Calculated properties

Compound  Case  Method  Remark  Result
reaction SiH3Cl* → SiH2Cl* + H* on Si-terminated CoSi2(111) precovered with 2.7 Me-amd per nm²  1.49 nm² cell, Me-amd: N,N'-dimethylacetamidinate  harmonic transition-state theory on RPBE//rev-vdW-DF2  the layer has a lower arrangement that the search missed; any barrier to entering the layer is left out; DFT didn't follow the whole path  common logarithm of the reaction probability per surface collision from the gas phase at 300 °C, layer blocking not included -9.2
gaseous GaH(NH2)  name: amidohydridogallium  binary-encounter-Bethe (BEB) theory on G0W0 levels//ωB97X-D3(BJ)  not checked against measurements  Maxwellian-averaged ionization rate coefficient at an electron temperature of 2 eV 4.1e-16 m³/s; Maxwellian-averaged ionization rate coefficient at an electron temperature of 3 eV 2.5e-15 m³/s; Maxwellian-averaged ionization rate coefficient at an electron temperature of 5 eV 1.2e-14 m³/s; Maxwellian-averaged ionization rate coefficient at an electron temperature of 10 eV 5.4e-14 m³/s
amorphous indium gallium oxide with an atomic In:Ga ratio of 1:2  Ga atom (with a share of the trapped electrons; neighbours O at 1.92, 1.94, 2.00 and 2.04 Å; nearest metal Ga at 2.49 Å; 3.25 Å from the defect) at interstitial H (charge -1; as a hydroxyl; nearest metals Ga at 2.4 Å, In at 2.6 Å, Ga at 2.7 Å, Ga at 2.8 Å and Ga at 3.1 Å)  HSE06 ΔSCF on r²SCAN geometries  not checked against measurements; a learned potential made the glass; metals trap two of the electrons, and in HSE06 such forms are almost never as stable as charge +1; includes a lasting rearrangement of the glass; without the cell's charged background, about 0.2 eV higher per unit of positive charge  core-electron binding energy shift ΔCEBE of Ga 2p from the Ga mean in the defect-free film -0.26 eV
the aqueous equilibrium [Ba(H2O)9]²⁺ + NH3 ⇌ [Ba(NH3)(H2O)8]²⁺ + H2O  -  LC-ωPBE-D3(BJ)/SMD//B3LYP-D4 with no outer waters  the same calculation in ωB97M-V/SMD missed its lab check; the method's mean absolute error on like measurements is 10.4 log units  log stability constant (log₁₀ K) at 25 °C 0.1
bare tetragonal SrTiO3(001), SrO-ended  ordered monolayer of the thiol C10H5F17S (R-SH → RS* + H*, R = 1H,1H,2H,2H-perfluorodecyl, H* on a surface anion), surface density 3.3 molecules per nm², 1 in each cell  optB88-vdW on rev-vdW-DF2 geometries  this kind of calculation missed its lab check; such changes were mostly too negative  coating-induced work function change Δφ from the vacuum level shift under flat-band conditions 4.25 eV
clean (0001) surface of ruthenium  band of the skeletal bend at C bonded to O, two Ru and W (the 2nd highest in wavenumber of 3 such; one mode per cell) at the reacting site before the step W(CO)5* → W(CO)4* + CO* (earlier: W(CO)6 dissociates at its bond to CO), supercell cross-section 1.0 nm²  rev-vdW-DF2  not checked against measurements  IR intensity per cell from the dynamic dipole normal to the surface 0.4 km/mol
In2O3 (amorphous)  reaction In-O + H2 → In-H + H-O of one molecule with one In-O bond, for one 2.23 Å In–O linkage taken as typical, its attacked In having 6 bonds to O and its outgoing O bridging 4 In at 101°, 103° and 114° to the linkage  PBE0-D3(BJ) on r²SCAN+rVV10 geometries  barely checked against measurements; a learned potential made the glass; probably about 0.2 eV too low, to judge by coupled cluster on molecules; the search is unsure in glasses with a metal; reducing the cations instead may be far more favourable  barrier height ΔE‡ relative to the infinitely separated molecule and glass 1.67 eV
beta-Si3N4 (0001) (clean surface)  surface N atom (bonded to H and 2 Si; 0.3 Å below the adsorbate-free surface's top heavy atom) beside reacted iPrOH (split into C3H7O (on Si) and H (on N)), adsorbed at an areal density of 0.67/nm²  r²SCAN on r²SCAN+rVV10 geometries  the surface is metastable, as it has a lower form; other products may be lower  Bader charge on N in the ground state -1.97 e; Bader charge on N in the core-hole state, including the charge of the hole -1.54 e
SiH3CH3* ⟶ CH3* + SiH3* on Ni/Si-terminated NiSi(111) with an iPr-amd areal density of 1.3 per nm²  1.54 nm² cell, iPr-amd: N,N'-diisopropylacetamidinate  harmonic transition-state theory on RPBE//rev-vdW-DF2  an adsorbed state may be short-lived; only an estimate, as no saddle converged; the reactant is unbound in this method, so this means little  log10(k_f/s⁻¹) at 200 °C -6.3; log10(k_f/s⁻¹) at 300 °C -3.4; log10(k_f/s⁻¹) at 400 °C -1.3
non-polar orthorhombic (Pbcn) Hf0.75Zr0.25O2 with Mg on 3.12% of the cation sites and compensating vacancies on 1.56% of the O sites  stress-free, one quasi-random Hf23Zr8MgO63 cell  r²SCAN+rVV10  -  CN_eff(O) 2.9; mean interatomic distance from O to its bonded neighbors 2.081 angstrom
amorphous InGaZnO4 with 6.9 OH per nm²  band of the O-H stretch of hydrogen-bonded OH bonded to two Zn (one mode per cell) at the reacting site after the step O-H* + WF6 → O-WF5* + HF, 1.2 nm² cell  rev-vdW-DF2  such values missed their lab check in r2SCAN+rVV10; one small patch, and a learned potential made the glass; the product may have lower forms  vibrational frequency in the harmonic approximation 3553 cm^-1
reaction Ir(C2H4)2(acac)* → Ir(CH3C(O)CC(CH3)O)(C2H4)2* + H* on Ir(111) precovered with 7.4 O per nm²  1.61 nm² cell, acac: acetylacetonate  harmonic transition-state theory on RPBE//rev-vdW-DF2  may be too fast, as any rise to the separated fragments isn't counted  common logarithm of the reaction probability per surface collision from the gas phase at 300 °C, layer blocking not included -33.3
Si-doped InAlP2 (P-4m2, 3.12% of Al sites substituted, 3.4×10²⁰ cm⁻³)  ordered alloy supercell, periodic charge-neutral doping, pristine r2SCAN lattice constants, SOC not included  r2SCAN  the same calculation in HSE06 missed its lab check; the sampled k-points may miss some valleys  optical mass of the pristine host at the same free-electron density with compensating jellium 0.427 m₀; unscreened free-carrier plasma energy of the undoped crystal with as many electrons and a uniform neutralising background 1.05 eV
surface-bound COH on aluminum-terminated Ni2Al3(10-11)  -  r²SCAN+rVV10//rev-vdW-DF2  the same calculation in rev-vdW-DF2 missed its lab check  formation energy relative to CH4(g), H2O(g) and H2(g) 1.65 eV
AlN  germanium–magnesium complex (Ge(Al)–Mg(Al)), charge -1, spin 1/2, about C1 symmetry, nucleus: N with 3 Al at 1.86 to 1.88 Å and 1 Ge at 1.99 Å, 1.99 Å from the atom with the most spin  r²SCAN on HSE06 geometries  this charge is never the stable one  e²Qq/h (¹⁴N) 1.29 MHz; net unpaired spin inside the atomic Voronoi polyhedron 0.150 electrons
corundum (Al2O3)  carbon–lanthanum complex (C(Al)–La(Al)), charge -1, C1 symmetry, local vibrational mode: the highest of 2  r2SCAN  -  proportion of the vibrational mode's kinetic energy localised on the carbon of the defect 0.56; mode kinetic energy fraction on O at 1.35 Å from the defect's C 0.22; mode kinetic energy fraction on O at 1.36 Å from the defect's C 0.18; tilt of the defect C atom's oscillation direction away from the c-axis 55 °